Computed values

With r2SCAN, we obtain for BaAgGa (space group C2/m) a field gradient Vzz (Ga) of -3.28 ×10²¹ V/m², a field gradient's asymmetry (Ga) of 0.52, a quadrupole coupling size (Ga) of 13.5 MHz and a highest NQR line (Ga) of 7.07 MHz.

Calculations on YNiGa2Al2 (space group Cmcm) with r2SCAN yield a field gradient Vzz (Al) of 2.41 ×10²¹ V/m², a field gradient's asymmetry (Al) of 0.66, a quadrupole coupling size (Al) of 8.55 MHz and a highest NQR line (Al) of 2.40 MHz.

Calculations on RbCdIn2Cl5 (space group I4/mcm) with r2SCAN+rVV10 yield a field gradient Vzz (Rb) of 0.45 ×10²¹ V/m², a field gradient's asymmetry (Rb) of 0.00, a quadrupole coupling size (Rb) of 1.44 MHz, a highest NQR line (Rb) of 0.721 MHz, a field gradient Vzz (Cd) of -2.99 ×10²¹ V/m² and a field gradient's asymmetry (Cd) of 0.00.

With r2SCAN, we obtain for La3Pt2ZnIn3 (space group P-62m) a field gradient Vzz (La) of -7.92 ×10²¹ V/m², a field gradient's asymmetry (La) of 0.35, a quadrupole coupling size (La) of 39.4 MHz, a highest NQR line (La) of 8.34 MHz, a field gradient Vzz (Zn) of -1.56 ×10²¹ V/m² and a field gradient's asymmetry (Zn) of 0.00.

With r2SCAN+rVV10, we obtain for C8H14ClNO (space group P21) a field gradient Vzz (O) of -14.2 ×10²¹ V/m², a field gradient's asymmetry (O) of 0.76, a quadrupole coupling size (O) of 8.79 MHz, a highest NQR line (O) of 2.42 MHz, a field gradient Vzz (N) of 2.59 ×10²¹ V/m² and a field gradient's asymmetry (N) of 0.49.

With r2SCAN+rVV10, we obtain for CuTe2 (copper ditelluride) (space group P-3m1) a field gradient Vzz (Cu) of 0.35 ×10²¹ V/m², a field gradient's asymmetry (Cu) of 0.00, a quadrupole coupling size (Cu) of 1.85 MHz, a highest NQR line (Cu) of 0.925 MHz, a field gradient Vzz (Te) of 15.5 ×10²¹ V/m² and a field gradient's asymmetry (Te) of 0.00.

Calculations on BaPt3Si (space group P4mm) with r2SCAN yield a field gradient Vzz (Ba) of -4.24 ×10²¹ V/m², a field gradient's asymmetry (Ba) of 0.00, a quadrupole coupling size (Ba) of 24.2 MHz, a highest NQR line (Ba) of 12.1 MHz, a field gradient Vzz (Si) of -2.03 ×10²¹ V/m² and a field gradient's asymmetry (Si) of 0.00.

Calculations on TiTa3Fe8 (space group R3m) with r2SCAN yield a field gradient Vzz (Ti) of 0.14 ×10²¹ V/m², a field gradient's asymmetry (Ti) of 0.00, a quadrupole coupling size (Ti) of 0.810 MHz and a highest NQR line (Ti) of 0.173 MHz.

With r2SCAN, we obtain for YRh3SiB (space group P-6m2) a field gradient Vzz (B) of -0.73 ×10²¹ V/m², a field gradient's asymmetry (B) of 0.00, a quadrupole coupling size (B) of 0.714 MHz and a highest NQR line (B) of 0.357 MHz.

Calculations on La5Mg2Sn (space group I4/mmm) with r2SCAN yield a field gradient Vzz (Mg) of 0.80 ×10²¹ V/m², a field gradient's asymmetry (Mg) of 0.24, a quadrupole coupling size (Mg) of 3.85 MHz, a highest NQR line (Mg) of 1.14 MHz, a field gradient Vzz (Sn) of -4.37 ×10²¹ V/m² and a field gradient's asymmetry (Sn) of 0.00.

Calculations on FeNi2PdPt (space group P21/m) with r2SCAN yield a field gradient Vzz (Fe) of -0.90 ×10²¹ V/m², a field gradient's asymmetry (Fe) of 0.30, a field gradient Vzz (Pd) of 1.32 ×10²¹ V/m², a field gradient's asymmetry (Pd) of 0.68, a quadrupole coupling size (Pd) of 21.1 MHz and a highest NQR line (Pd) of 5.88 MHz.

With r2SCAN+rVV10, we obtain for KAgTeCl6 (space group P312) a field gradient Vzz (Te) of -0.22 ×10²¹ V/m², a field gradient's asymmetry (Te) of 0.02, a field gradient Vzz (Cl) of 15.9 ×10²¹ V/m², a field gradient's asymmetry (Cl) of 0.34, a quadrupole coupling size (Cl) of 31.4 MHz and a highest NQR line (Cl) of 16.0 MHz.

With r2SCAN, we obtain for Ca2Ir3ZnGe4 (space group P-4m2) a field gradient Vzz (Ca) of 1.54 ×10²¹ V/m², a field gradient's asymmetry (Ca) of 0.36, a quadrupole coupling size (Ca) of 1.52 MHz, a highest NQR line (Ca) of 0.320 MHz, a field gradient Vzz (Zn) of 2.23 ×10²¹ V/m² and a field gradient's asymmetry (Zn) of 0.00.

With r2SCAN, we obtain for Sc4RhGa2Al (space group R-3m) a field gradient Vzz (Rh) of 4.48 ×10²¹ V/m², a field gradient's asymmetry (Rh) of 0.00, a field gradient Vzz (Ga) of 0.57 ×10²¹ V/m², a field gradient's asymmetry (Ga) of 0.00, a quadrupole coupling size (Ga) of 2.34 MHz and a highest NQR line (Ga) of 1.17 MHz.

With r2SCAN+rVV10, we obtain for C15H13CdN3O5S (space group P-1) a field gradient Vzz (Cd) of 9.93 ×10²¹ V/m², a field gradient's asymmetry (Cd) of 0.37, a field gradient Vzz (S) of -1.52 ×10²¹ V/m², a field gradient's asymmetry (S) of 0.81, a quadrupole coupling size (S) of 2.55 MHz and a highest NQR line (S) of 1.41 MHz.

Calculations on Ca3PdSn5 (space group P-62m) with r2SCAN yield a field gradient Vzz (Ca) of -0.42 ×10²¹ V/m², a field gradient's asymmetry (Ca) of 0.58, a quadrupole coupling size (Ca) of 0.412 MHz, a highest NQR line (Ca) of 0.085 MHz, a field gradient Vzz (Pd) of -0.63 ×10²¹ V/m² and a field gradient's asymmetry (Pd) of 0.00.